Simulation summary

Crystal  Symmetry  Method  Result
MnAl4  I4/m  PET-OMat-S (machine-learned potential)  Hill-averaged shear modulus GH 53.43 GPa; VRH Young's modulus 134.1 GPa; single-crystal elastic constant C11 169.3 GPa; single-crystal elastic constant C12 56.72 GPa; single-crystal elastic constant C13 57.45 GPa; single-crystal elastic constant C33 140.9 GPa
HgSbP  R3m  PBEsol  Hill-averaged shear modulus GH 8.27 GPa; VRH Young's modulus 22.50 GPa; single-crystal elastic constant C11 60.86 GPa; single-crystal elastic constant C12 31.20 GPa; single-crystal elastic constant C13 18.97 GPa; single-crystal elastic constant C33 22.85 GPa
Hf2FeCd  P4/mmm  PET-OMat-S (machine-learned potential)  Hill-averaged shear modulus GH 26.60 GPa; VRH Young's modulus 73.55 GPa; single-crystal elastic constant C11 162.2 GPa; single-crystal elastic constant C12 47.89 GPa; single-crystal elastic constant C13 100.1 GPa; single-crystal elastic constant C33 122.2 GPa
Fe3Pt2Co3  P-4m2  EAM (force field)  Hill-averaged shear modulus GH 39.59 GPa; VRH Young's modulus 110.5 GPa; single-crystal elastic constant C11 215.6 GPa; single-crystal elastic constant C12 158.3 GPa; single-crystal elastic constant C13 172.7 GPa; single-crystal elastic constant C33 175.6 GPa
W4NiGaS8  F-43m  PBEsol  Hill-averaged shear modulus GH 41.13 GPa; VRH Young's modulus 112.9 GPa; single-crystal elastic constant C11 194.6 GPa; single-crystal elastic constant C12 124.4 GPa; single-crystal elastic constant C44 45.74 GPa; Hill-averaged Poisson ratio 0.373
NbMn8Co3  P3m1  SevenNet-l3i5 (machine-learned potential)  Hill-averaged shear modulus GH 61.44 GPa; VRH Young's modulus 164.6 GPa; single-crystal elastic constant C11 274.9 GPa; single-crystal elastic constant C12 152.9 GPa; single-crystal elastic constant C13 98.95 GPa; single-crystal elastic constant C33 288.8 GPa
SrMn2F6  P-31m  PET-OMat-S (machine-learned potential)  Hill-averaged shear modulus GH 23.37 GPa; VRH Young's modulus 62.05 GPa; single-crystal elastic constant C11 96.25 GPa; single-crystal elastic constant C12 52.71 GPa; single-crystal elastic constant C13 47.54 GPa; single-crystal elastic constant C33 65.57 GPa
BaGeV2O8  P-3m1  CHGNet 0.3.0 (machine-learned potential)  Hill-averaged shear modulus GH 23.03 GPa; VRH Young's modulus 61.23 GPa; single-crystal elastic constant C11 121.0 GPa; single-crystal elastic constant C12 57.62 GPa; single-crystal elastic constant C13 31.94 GPa; single-crystal elastic constant C33 77.39 GPa